Simulation summary

K3Cu3P2 (space group R-3m), carriers: electrons / PBEsol, with HSE06's band energies / electron density-of-states effective mass (HSE06) 1.06 m_0
ordered Na₀.₅Li₀.₅O (space group P6₃/mmc), carriers: electrons / PBEsol, with HSE06's band energies / electron density-of-states effective mass (HSE06) 0.64 m_0